Calculated properties

r2SCAN predicts that Sr<sub>2</sub>HgB<sub>2</sub>O<sub>6</sub> in #166 (remark: doubtful) has a hole mass (harmonic mean over directions) of 1.331 m_e.